[DFT (r2SCAN)] (0 2 1)-oriented orthorhombic ZrNi₂Be₃ surface in Cmmm, orthorhombic, treated as non-magnetic: E_surf = 2.44 J m⁻²